Ag₇CuMg₈Sb₈ [F4̄3m] by r²SCAN+rVV10 -> net magnetic moment μ 0.0 μ_B/atom
AcO₃V [I4/mcm] by r2SCAN meta-GGA -> formation energy per atom -3.3 eV atom⁻¹
B3 OZn by G0W0 from r²SCAN (with r²SCAN's spin-orbit coupling added) -> calculated E_g,dir − E_g (G0W0+SOC) 0.00 eV
CaF₅Fe [C2/c] by r²SCAN+U, with HSE06's ε∞ -> low-frequency dielectric constant 7
BiNiO₃ [P1̄], element: O by harmonic phonons (r²SCAN+U, with PBEsol+U's Born charges) -> lowest optical phonon frequency at Γ from r2SCAN+U (negative if imaginary) 73 cm^-1, ω_max(Γ) (r2SCAN+U, no LO-TO splitting) 559 cm^-1, wavenumber of the softest cell-doubling mode from r²SCAN+U (negative when imaginary) 51 cm^-1, frequency of the most unstable phonon mode from r²SCAN+U (negative, or 0 if all modes are stable) 0 cm^-1, highest r2SCAN+U phonon frequency 582 cm^-1, average phonon frequency (r2SCAN+U) 306 cm^-1
Rb3LiBr4 [R-3c] by r²SCAN+rVV10 -> mass density 3.38 g/cm3, energy relative to competing phases 24 meV per atom, cohesion energy 3.16 eV atom⁻¹
B₂BeRe₂ [P4/mbm] by r2SCAN meta-GGA -> formation energy per atom -0.4 eV atom⁻¹
Al₂MgSb₂Te₂Zn [P2₁], gap: HSE06, wavelength: 633, thickness: 500 by r²SCAN with independent particles and HSE06's gap -> polarization-dependent absorption edge shift 0.10 eV, linear absorption coefficient at a wavelength of 633 nm 0.00 per μm, photovoltaic efficiency limit for an absorber thickness of 500 nm 14.2 %, high-frequency dielectric constant ε_∞ in the independent-particle approximation 8.00
CsLuO₄ [I4₁/a] by r²SCANh -> calculated minimum direct band gap 4.80 eV, mass density 5.66 g/cm3, energy relative to competing phases 180 meV per atom
InSe₂Tl [R3̄m] by r2SCAN meta-GGA (remark: without LO-TO splitting) -> highest Γ-point phonon frequency 167 cm^-1
CaN₂O₂Y₃(311̄) slab [C2/m] by r2SCAN meta-GGA -> WF 2.2 eV
Ga₂O₅Sr₂ [Pbca] by r²SCAN, of the electrons alone, at long wavelengths -> refractive index anisotropy (Δn) 0.011, optical refractive index 1.831
PtS₂ [P3̄m1] by HSE06 hybrid DFT -> calculated E_gap 0.6 eV; vs lab value: band gap 0.95 eV (layer-type structure)
NaPdRhSb(100) slab [P4/nmm] by DFT (PBEsol) -> surface formation energy 0.6 J/m^2
NaMo3N4 [R3m] by linear response in r²SCAN -> e-ph coupling parameter λ from the r²SCAN meta-GGA 0.53
B₄ScTa(011) slab [Immm] by r2SCAN meta-GGA -> surface formation energy 2.9 J/m^2